DFT results

At the SCAN level, Si4GeC3 (P-43m) shows an enthalpy of mixing ΔH_mix from the F-43m end members SiGe and SiC of 424.2 meV per atom. According to r2SCAN, Si2GeC (P-4m2) (remark: doubtful: it includes the strain energy of another functional's geometry) has an enthalpy of mixing ΔH_mix from the F-43m end members SiGe and SiC of 456.7 meV per atom.